Computed values

ωB97M-V//PBE0-D3(BJ) run on the gas-phase reaction Hf(NH2)2(NMe2)2 → Hf(NH2)2(NMe2) + NMe2 (remark: not checked against measurements) finished: bond dissociation enthalpy at 298 K = 388.7 kJ/mol, Gibbs free energy change of the reaction at 298 K and 1 bar = 333 kJ/mol, Gibbs free energy change of the reaction at 500 K and 1 bar = 296 kJ/mol, Gibbs free energy change of the reaction at 700 K and 1 bar = 259 kJ/mol